KYSTe in R3m was studied in RPA@r²SCAN, where its formation energy per atom equals -1.9 eV/atom. Mo3ZrSe8 in P-3m1 was studied in PBEsol (remark: doubtful: it includes the strain energy of another functional's geometry), where its formation energy per atom equals -0.6 eV/atom. Within r2SCAN, ordered Hg0.75Cd0.25Se0.25Te0.75 in Pmm2 is found to have a formation energy per atom of -0.3 eV/atom. Ga2SbTe4 in I4/m was studied in PBEsol, where its formation energy per atom equals -0.1 eV/atom. Ag2SO2 in Fdd2 was studied in vdW-DF2 (remark: doubtful: it relaxed to a cell whose proportions differ from the given one's by over 8%), where its formation energy per atom equals -0.1 eV/atom. Mg5ZnSSe2Te3 in Pm was studied in PBEsol+D3(BJ) (remark: doubtful: it includes the strain energy of another functional's geometry), where its formation energy per atom equals -0.9 eV/atom. Ca2Al2O5 in Ima2 was studied in r²SCAN+D3(BJ), where its formation energy per atom equals -3.4 eV/atom. Experimentally, Ca2Al2O5 (amorphous) has a formation enthalpy of -695 kcal/mol (298 K, glass). Within PBEsol, MgGa4 in I4/m is found to have a formation energy per atom of -0.1 eV/atom.